α-Al2O3 (R-3c), interstitial H next to interstitial H, charge 0, Ci symmetry, local vibrational mode: the 3rd highest of 5, a hindered rotation of H2, far from harmonic
functional: HSE06 at r²SCAN's lattice
harmonic frequency: 1305 cm-1